First-principles data

1. Cs$_2$ZnCl$_3$F$_2$ [No. 38]: HSE03 (remark: doubtful: the cell and its end members may not have kept one structure) ΔE$_{mix}$ vs. P4/mmm Cs$_2$ZnF$_5$ and P4/mmm Cs$_2$ZnCl$_5$ -19.34 meV atom⁻¹